First-principles data

When Cl on the Ni site at the (011) twin boundary in MnP-type NiSi (substituting on the most compressed Ni site, one solute atom per 0.66 nm²) is calculated with r2SCAN (remark: not checked against measurements), the segregation energy from a substitutional site in bulk NiSi (negative if bound) is -0.04 eV.